WNbS2Se2 [Cm]; HISS+SOC; D(E) averaged from about 0.4 eV below to about 0.4 eV above EF 0.322 states/eV per atom
Y4Zr3ScP4 [C2/m, no. 12]; DFT (r2SCAN); D(E) averaged from about 0.4 eV below to about 0.4 eV above EF 0.869 states/eV per atom; highest phonon frequency at q = 0 for the cell used in the calculation 284.2 cm^-1; ΔH_mix relative to YScP (I4/mmm) and YZrP (I4/mmm) 12.01 meV per atom
Ag3PoF [Pm-3m, no. 221]; DFT (r2SCAN); D(E) averaged from about 0.4 eV below to about 0.4 eV above EF 0.136 states/eV per atom
TiCo4Au [F-43m, no. 216]; r²SCAN+rVV10 (remark: doubtful); D(E) averaged from about 0.4 eV below to about 0.4 eV above EF 0.970 states/eV per atom; spin polarisation near the Fermi level -52.34 %; largest local magnetic moment (spin contribution) 1.842 Bohr magnetons
Ti2Cu [Fmmm, no. 69]; AM05; D(E) averaged from about 0.4 eV below to about 0.4 eV above EF 0.807 states/eV per atom
CrFe2GaC [P4/mmm, no. 123]; hybrid DFT (HSE06); D(E) averaged from about 0.4 eV below to about 0.4 eV above EF 0.323 states/eV per atom; spin polarisation near the Fermi level -0.63 %; largest local magnetic moment (spin contribution) 2.880 Bohr magnetons
Sc3AlAsS3 [Immm, no. 71]; DFT (LDA); D(E) averaged from about 0.4 eV below to about 0.4 eV above EF 0.412 states/eV per atom; ΔH_mix relative to Sc4AsS3 (I4/mmm) and Al4AsS3 (I4/mmm) 46.51 meV per atom
HfPd2Pt [P4/mmm]; rSCAN; D(E) averaged from about 0.4 eV below to about 0.4 eV above EF 0.321 states/eV per atom